First-principles data

Crystal & Space group & Case & Method & Remark & Surface energy per unit area [J/m2] \\
\hline
(100)-oriented Bi$_{2}$Mg$_{4}$N surface & I4/mmm & film 6.5 angstroms in thickness & PBEsol & - & 0.8 \\
(100)-oriented NiRuMo$_{2}$ surface & I4/mmm & film 5.7 angstroms in thickness & r²SCAN & - & 3.1 \\
(10$\bar{1}$0)-oriented AlZn$_{2}$Pd$_{6}$La$_{3}$ surface & P$\bar{3}$m1 & film 9.8 angstroms in thickness & PBEsol & - & 1.2 \\
(110)-oriented half-Heusler RuVSb surface & - & film 8.4 angstroms in thickness & r2SCAN+rVV10 & - & 2.0 \\
(010)-oriented Tl$_{2}$KBr$_{3}$ surface & Immm & film 9.8 angstroms in thickness & PET-OMat-S (machine-learned potential) & - & 0.1 \\
(100)-oriented orthorhombic YLaO$_{3}$ surface & Pnma & film 6.0 angstroms in thickness & MACE-MPA-0 (machine-learned potential) & - & 0.9 \\
(100)-oriented Sn$_{2}$Au$_{2}$Sr surface & P4/nmm & film 7.0 angstroms in thickness & PBEsol & - & 0.8 \\
(11$\bar{2}$0)-oriented InHf$_{4}$C$_{2}$Sb surface & P$\bar{6}$m2 & film 8.3 angstroms in thickness & PBEsol & - & 2.2 \\
(100)-oriented Cu$_{2}$BaP$_{2}$ surface & I4/mmm & film 7.9 angstroms in thickness & r2SCAN+SOC & doubtful: it includes the strain energy of another functional's geometry & 0.8 \\
Si3C2Ge & Cm & (010) surface, 9.3 Å film & HSE06 & doubtful: it includes the strain energy of another functional's geometry & 1.4 \\
(11$\bar{2}$0)-oriented Al$_{3}$Cu$_{2}$Ta$_{3}$ surface & P3m1 & film 4.4 angstroms in thickness & PET-OMAD-S (machine-learned potential) & - & 1.7 \\
(010)-oriented TlK$_{2}$Br$_{3}$ surface & Immm & film 16.3 angstroms in thickness & HSE06 & - & 0.1 \\
Ti5VRh6 & Immm & (001) surface, 12.1 Å film & HISS & doubtful: it includes the strain energy of another functional's geometry & 2.5 \\
(110)-oriented HgBeS$_{2}$ surface & I$\bar{4}$2d & film 5.8 angstroms in thickness & PBEsol+D3(BJ) & doubtful: it includes the strain energy of another functional's geometry & 0.7 \\
In4GaTe5 & Immm & (010) surface, 12.3 Å film & PET-MAD-S 1.6 (machine-learned potential) & - & 0.2 \\
(100)-oriented PtFe surface & C2/m & film 4.3 angstroms in thickness & vdW-DF2 & doubtful: it includes the strain energy of another functional's geometry & 1.3 \\